Computed values

formula	symmetry	functional	result
Sr3RhTi2O9	P-3m1	DFT (r2SCAN)	mean Sr Bader volume 15.5 Å³; mean Rh Bader volume 10.2 Å³; mean Ti Bader volume 6.7 Å³; mean O Bader volume 12.1 Å³
NiPdGa	Cm, No. 8	DFT (r2SCAN)	mean Ni Bader volume 11.6 Å³; mean Pd Bader volume 16.0 Å³; mean Ga Bader volume 11.7 Å³
Y2MnCo2	Immm, No. 71	DFT (r2SCAN)	mean Y Bader volume 16.3 Å³; mean Mn Bader volume 19.2 Å³; mean Co Bader volume 21.1 Å³
Ba3Bi2MgO9	P-3m1, No. 164	DFT (r2SCAN)	mean Ba Bader volume 22.5 Å³; mean Bi Bader volume 12.0 Å³; mean Mg Bader volume 4.7 Å³; mean O Bader volume 13.9 Å³
CuMnSbS4	Imma, No. 74	DFT (r2SCAN)	mean Cu Bader volume 14.2 Å³; mean Mn Bader volume 10.6 Å³; mean Sb Bader volume 16.7 Å³; mean S Bader volume 24.0 Å³
pyrite-type nickel diarsenide	Pa-3, No. 205	DFT (r2SCAN)	mean Ni Bader volume 11.6 Å³; mean As Bader volume 17.9 Å³
C4H10O	P1, No. 1	r2SCAN+rVV10	mean C Bader volume 8.3 Å³; mean H Bader volume 6.1 Å³; mean O Bader volume 16.1 Å³
EuCmV2O8	I-4m2, No. 119	DFT (r2SCAN)	mean Eu Bader volume 14.7 Å³; average Bader volume of Cm 16.3 Å³; mean V Bader volume 7.5 Å³; mean O Bader volume 15.4 Å³
Cs3Tl2PuO6	C2/m, No. 12	r2SCAN+U	mean Cs Bader volume 33.3 Å³; mean Tl Bader volume 30.1 Å³; mean Pu Bader volume 13.3 Å³; mean O Bader volume 15.5 Å³
Au2Be	I4/mmm, No. 139	DFT (r2SCAN)	mean Au Bader volume 20.3 Å³; mean Be Bader volume 2.4 Å³
Ag3NiPd3O8	C2/m, No. 12	r2SCAN+U	mean Ag Bader volume 17.6 Å³; mean Ni Bader volume 8.5 Å³; mean Pd Bader volume 11.3 Å³; mean O Bader volume 11.1 Å³
CeHg2F8	I-42m, No. 121	DFT (r2SCAN)	mean Ce Bader volume 14.5 Å³; mean Hg Bader volume 18.3 Å³; mean F Bader volume 14.7 Å³
Mg2Ir3Al9	Cmcm, No. 63	DFT (r2SCAN)	mean Mg Bader volume 6.3 Å³; mean Ir Bader volume 41.7 Å³; mean Al Bader volume 9.7 Å³
Cu2SeS3	Pm	DFT (r2SCAN)	mean Cu Bader volume 11.3 Å³; mean Se Bader volume 21.5 Å³; mean S Bader volume 19.7 Å³
OsSbS	P2_1/c, No. 14	DFT (r2SCAN)	mean Os Bader volume 17.6 Å³; mean Sb Bader volume 20.8 Å³; mean S Bader volume 17.7 Å³
Sc3HfTi2N6	C2/m, No. 12	DFT (r2SCAN)	mean Sc Bader volume 8.6 Å³; mean Hf Bader volume 10.3 Å³; mean Ti Bader volume 8.1 Å³; mean N Bader volume 12.7 Å³
SrZn2AlSn	I4mm, No. 107	DFT (r2SCAN)	mean Sr Bader volume 19.9 Å³; mean Zn Bader volume 21.4 Å³; mean Al Bader volume 16.3 Å³; mean Sn Bader volume 33.7 Å³
TaCrGaC	P-3m1, No. 164	DFT (r2SCAN)	mean Ta Bader volume 13.8 Å³; mean Cr Bader volume 9.9 Å³; mean Ga Bader volume 18.7 Å³; mean C Bader volume 10.7 Å³
Mn4SiSb2	I4/mcm, No. 140	DFT (r2SCAN)	mean Mn Bader volume 12.7 Å³; mean Si Bader volume 15.8 Å³; mean Sb Bader volume 28.2 Å³
Ba5Te4I	Immm, No. 71	r2SCAN+rVV10	mean Ba Bader volume 30.2 Å³; mean Te Bader volume 55.9 Å³; mean I Bader volume 52.7 Å³
alpha-Ce2S3	Pnma	DFT (r2SCAN)	mean Ce Bader volume 19.9 Å³; mean S Bader volume 27.2 Å³
SrRh2SnP	P4/nmm, No. 129	DFT (r2SCAN)	mean Sr Bader volume 17.0 Å³; mean Rh Bader volume 20.0 Å³; mean Sn Bader volume 20.9 Å³; mean P Bader volume 17.3 Å³
AlReCl8	Cmcm	r2SCAN+rVV10	mean Al Bader volume 4.6 Å³; mean Re Bader volume 12.8 Å³; mean Cl Bader volume 30.0 Å³
K4PaNb3O12	Im-3m	DFT (r2SCAN)	mean K Bader volume 16.4 Å³; mean Pa Bader volume 14.9 Å³; mean Nb Bader volume 9.1 Å³; mean O Bader volume 13.8 Å³
SiBr4	P21/c	r2SCAN+rVV10	mean Si Bader volume 6.1 Å³; mean Br Bader volume 39.4 Å³
C10H18Cu2N4O10	P-1, No. 2	r2SCAN+rVV10	mean N Bader volume 15.0 Å³; mean H Bader volume 3.6 Å³; mean Cu Bader volume 11.7 Å³; mean C Bader volume 7.9 Å³; mean O Bader volume 16.2 Å³
FrCrP2S7	C2, No. 5	r2SCAN+rVV10	mean Fr Bader volume 41.5 Å³; mean Cr Bader volume 9.8 Å³; mean P Bader volume 10.1 Å³; mean S Bader volume 29.4 Å³
SrNi5Ge3	Cmcm, No. 63	DFT (r2SCAN)	mean Sr Bader volume 18.0 Å³; mean Ni Bader volume 13.3 Å³; mean Ge Bader volume 16.8 Å³
Sc2NbGe2	P4/mbm, No. 127	DFT (r2SCAN)	mean Sc Bader volume 11.5 Å³; mean Nb Bader volume 22.8 Å³; mean Ge Bader volume 24.2 Å³
C7H6O2	P21/c	r2SCAN+rVV10	mean C Bader volume 9.8 Å³; mean H Bader volume 5.6 Å³; mean O Bader volume 17.2 Å³
Ca3Mn2Si4O14	C2/c, No. 15	r2SCAN+U	mean Ca Bader volume 12.3 Å³; mean Mn Bader volume 8.1 Å³; mean Si Bader volume 2.8 Å³; mean O Bader volume 14.8 Å³
manganese(II) selenite	P2_1/c, No. 14	r2SCAN+U	mean Mn Bader volume 11.0 Å³; mean Se Bader volume 17.3 Å³; mean O Bader volume 15.5 Å³